First-principles data

| compound | symmetry | theory | E_f [eV atom⁻¹] |
|---|---|---|---|
| C₁₆H₁₈ClNO | P-1, no. 2 | r2SCAN+rVV10 | -0.11 |
| Hf2ZrAg | P4/mmm | r2SCAN meta-GGA | -0.02 |
| Co₃Au₂Ga₈ | Cmmm, no. 65 | r2SCAN meta-GGA | -0.17 |
| LiTlSnBr₆ | P-31c, no. 163 | r2SCAN+rVV10 | -1.00 |
| AsN | C2/m | r2SCAN+rVV10 | 0.00 |
| (HCl)(HI) | Cm, no. 8 | r2SCAN+rVV10 | -0.30 |
| BaMgPt | P4/nmm, no. 129 | r2SCAN meta-GGA | -0.75 |
| PuMgAsN | R-3m, no. 166 | r2SCAN meta-GGA | -1.10 |
| Rh₂AuSn₄ | R-3m, no. 166 | r2SCAN meta-GGA | -0.36 |
| CsEuCr₂O₈ | P-3m1, no. 164 | r2SCAN meta-GGA | -2.26 |
| Ta₂Ni₂GeSi | Pmc2₁, no. 26 | r2SCAN meta-GGA | -0.58 |
| C₁₃H₁₂Cl₃N₃Zn | P-1, no. 2 | r2SCAN+rVV10 | -0.27 |
| Ba₃Zn₂Ga₉ | Immm, no. 71 | r2SCAN meta-GGA | -0.35 |
| C₃₃H₂₄N₄ | P1, no. 1 | r2SCAN+rVV10 | 0.04 |
| Ca₂PdAlO₆ | P2₁/c, no. 14 | r2SCAN meta-GGA | -2.26 |
| C18H14BrN3O2 | P-1 | r2SCAN+rVV10 | -0.08 |